DFT results

tetragonal ordered AlSb<sub>0.5</sub>As<sub>0.5</sub> (space group P-4m2) / HSE (remark: doubtful: it includes the strain energy of another functional's geometry) / alloy formation enthalpy from the F-43m parent compounds AlAs and AlSb 39.91 meV/atom